HSE gives Ce2N2Se (P-3m1) (-3% biaxial strain in the (0001) plane, other dimensions held) a theoretical bandgap energy of 1.95 eV.

HSE gives Zr2BC (Amm2) a theoretical bandgap energy of 0.00 eV.